First-principles data

formula	symmetry	method	remark	result
Al2NY6	Fm-3m, cubic	r2SCAN meta-GGA	metallic, and in good metals electrons carry most of the heat	Pugh's ratio B/G 1.43; vl 5.24 km/s; S-wave velocity VS 3.15 km/s; average sound speed v_avg 3.48 km/s; Debye temp. 356 K; minimum phonon thermal conductivity 0.76 W m-1 K-1
B6Bi3O14	P1, triclinic	r2SCAN meta-GGA	-	G 50.3 GPa; Young's modulus of elasticity 122 GPa; Poisson's ratio 0.22; mass per unit volume 6.21 g/cc; bulk modulus B 68.5 GPa; universal anisotropy factor AU 0.85